Simulation summary

α-AlF3(11-20), reaction AlI3* → Al vacancy + AlI3(g) at a top Al atom (originally bonded to 5 F), 1.39 nm² slab cell
functional: rev-vdW-DF2//r²SCAN+rVV10
remark: not checked against measurements; a state may be metastable
desorption energy of the etch product: 1.95 eV

beta-Si3N4, complex formed by an Al-for-Si substitution and a N vacancy, N site surrounded by 3 Si atoms averaging 1.73 Å away, m_tot(q = +2) = 0 μB, m_tot(q = +1) = 1 μB
functional: HISS + one-dimensional multiphonon theory with HSE06 coupling
remark: one charge is never the lowest (negative U); from an extrapolated curve; other routes probably dominate; such values missed their lab check badly, and real capture can be far faster
direct multiphonon capture cross-section at 300 K (electron capture at charge +2): 4.9e-23 cm²

(0001)-oriented α-Al2O3 with a hydroxylated surface (15.3 bridging OH sites/nm²), band of the O-H stretch of OH bonded to two Al (one mode per cell) at the reacting site after the step O-SiMe3* + TiCl4 → O-TiCl3* + SiMe3Cl (earlier: SiMe3(NMe2) binds at O-H and loses NMe2 as HNMe2), 1.4 nm² per periodic cell
functional: DFT (PBEsol)
remark: the product may have lower forms
mean length of the stretching bonds: 0.969 Å

beta-SiC, Cr-for-Si substitution, 3C polytype, charge 0, spin 1, about Td symmetry, nucleus: Si with 4 C at 1.88 to 1.89 Å, 3.09 Å from the atom with the most spin, mean of 12 alike
functional: r²SCAN on HSE06 geometries
net spin on the atom (in its Voronoi cell): 0.011 electrons

acid dissociation equilibrium [Ru(C2H7NO)2(H2O)2]³⁺ ⇌ [Ru(C2H6NO)(C2H7NO)(H2O)2]²⁺ + H⁺ in water, ligand, in any protonation state: ethanolamine
functional: ωB97M-V/C-PCM//B3LYP-D4 with no outer waters and a literature proton hydration energy
remark: the same calculation in ωB97M-V/SMD missed its lab check
pKa at 25 °C: -11.1

(100)-oriented Si0.5Ge0.5 with a 2×1 surface whose dimer atoms each carry one H, etch step (*Ge)(*Si)GeF2 + HF(g) + H2O(g) → (*Ge)GeF3 + *SiH + H2O(g) (HF breaking the Ge-Si back bond, with H2O as the proton's relay; once the site has reacted with 1 HF), at the Ge initially bonded to F at 1.75 and 1.77 Å, Si at 2.39 Å and Ge at 2.43 Å, breaking its 2.39 Å bond, 1.22 nm² cell
functional: r²SCAN+rVV10
remark: one random arrangement of the alloy
zero-point correction to the activation barrier (from the adsorbed state): -0.12 eV
zero-point correction to the transition-state energy (relative to the separated reactants): 0.05 eV
zero-point correction to the co-adsorption energy of both molecules before reaction: 0.17 eV
zero-point correction to the reaction energy (from the separated reactants to the separated products): 0.02 eV

amorphous Ga-Zn oxide (Ga:Zn = 1:2), Ga atom (neighbours O at 1.87, 1.89 and 1.90 Å; nearest metal Zn at 2.77 Å; 1.71 Å from the defect) with the most spin in its sphere at an O vacancy holding one H (charge 0; as H on metal; the missing O was bonded to 2 Ga and 1 Zn; nearest metals Ga at 1.7 Å, Ga at 2.0 Å, Zn at 2.1 Å, Zn at 2.5 Å and Zn at 3.4 Å)
functional: HSE06 on r²SCAN geometries
remark: not checked against measurements; a learned potential made the glass; this method's Ga and In couplings were 30 to 70% too small in two measured radicals; the isotropic part lacks core polarization; this form is never the stable one in HSE06
isotropic ⁶⁹Ga hyperfine coupling: 2217 MHz
principal ⁶⁹Ga hyperfine value (smallest in size): 2151 MHz
principal ⁶⁹Ga hyperfine value (middle in size): 2151 MHz
principal ⁶⁹Ga hyperfine value (largest in size): 2350 MHz

protonolysis reaction W(NH2)3F3(g) + NH3(g) → W(NH2)4F2(g) + HF(g)
functional: transition-state theory with Eckart tunneling on CCSD(T)//ωB97X-D3(BJ)
remark: the same calculation in ωB97M-V missed its lab check on rates; its basis overbinds saddles with such heavy atoms, so the barrier is probably too low
log10 of the rate constant in cm³ molecule⁻¹ s⁻¹ (100 °C, high-pressure limit): -26.3
log10 of the rate constant in cm³ molecule⁻¹ s⁻¹ (200 °C, high-pressure limit): -23.6
log10 of the rate constant in cm³ molecule⁻¹ s⁻¹ (300 °C, high-pressure limit): -21.9
log10 of the rate constant in cm³ molecule⁻¹ s⁻¹ (400 °C, high-pressure limit): -20.6

low-density amorphous form of SiO2, reaction Si-O + NH3 → Si-NH2 + H-O of one molecule with one Si-O bond, 3-bond average, typical sites
functional: r²SCAN on r²SCAN+rVV10 geometries
remark: barely checked against measurements; the glass is a bond-switching model; probably about 0.2 eV too low, to judge by coupled cluster on molecules
transition-state energy (relative to the free gas and the empty glass): 1.95 eV

AlH(CH3) adsorbed on Al/Ni-terminated NiAl(110) precovered with 3.7 (Cp) per nm², 1.64 nm² cell
functional: optB88-vdW//rev-vdW-DF2
remark: the same calculation in rev-vdW-DF2 missed its lab check on clean surfaces
formation energy (against Al(s) and CH4(g)): -0.09 eV

diamond cubic Si in Fd-3m, #227, complex formed by substitutional Au and an interstitial Mn atom, charge +1, spin 3/2, about C3v symmetry, nucleus: Mn with 9 Si at 2.51 to 2.77 Å and 1 Au at 2.57 Å, part of the defect and with the most spin
functional: DD-PBE0 on HSE06 geometries
remark: transition-metal guests' couplings missed their lab check; may be spin-contaminated; sensitive to the k-mesh; the orbital term is left out, and may be large
isotropic ⁵⁵Mn hyperfine coupling a: -50.1 MHz
axial ⁵⁵Mn hyperfine coupling b (A∥ = a + 2b): -6.57 MHz

non-crystalline In-Ga oxide of metal composition In:Ga = 1:2, O atom (bonded to 2 Ga at 1.79 to 1.83 Å), non-defective cell, melt-quench realization 6
functional: HSE06 on r²SCAN geometries
remark: such values missed their lab check; a learned potential made the glass
quadrupole coupling C_Q of ¹⁷O: 5.71 MHz

gas-phase reaction Ru(C2H5)Cp(CO)2 + SiH3NHSiH3 → Ru(N(SiH3)2)Cp(CO)2 + C2H6, second reactant: a molecular model of an imide bridge; surface modeled: silicon nitride
functional: transition-state theory with Eckart tunneling on PBE0-D3(BJ)//ωB97X-D3(BJ)
remark: not checked against measurements; one step's saddle wasn't found in DFT
log10 of the rate constant in cm³ molecule⁻¹ s⁻¹ (100 °C, high-pressure limit): -42.0
log10 of the rate constant in cm³ molecule⁻¹ s⁻¹ (200 °C, high-pressure limit): -36.5
log10 of the rate constant in cm³ molecule⁻¹ s⁻¹ (300 °C, high-pressure limit): -32.8
log10 of the rate constant in cm³ molecule⁻¹ s⁻¹ (400 °C, high-pressure limit): -30.2

oxygen vacancy near the a-Y2O3/a-SiO2 interface, 0.7 Å into the amorphous Y2O3 from interface 1, total charge 0, reaction: the O vacancy + H2 → 2 H on its cations
functional: r²SCAN+rVV10
remark: one path at one site in one model; the H2 is bound to the site; not checked against measurements
reverse barrier: 1.22 eV

Ti in P63/mmc, #194, self-supporting film (orientation (0001), thickness 1.39 nm), 6-atomic-layer-thick film
functional: RPBE on rescaled r²SCAN geometries
remark: functionals differ widely on its moments
density of states at the Fermi level: 1.19 states/(eV atom)

wurtzite GaN in P63mc, #186, complex formed by an In-for-Ga substitution and a Ga vacancy, charge -1, spin 1, about Cs symmetry, nucleus: N with 3 Ga at 1.92 to 1.93 Å, with the most spin, mean of 2 alike
functional: r²SCAN on HSE06 geometries
quadrupole coupling eQVzz/h of ¹⁴N: 3.50 MHz
net spin on the atom (in its Voronoi cell): 0.776 electrons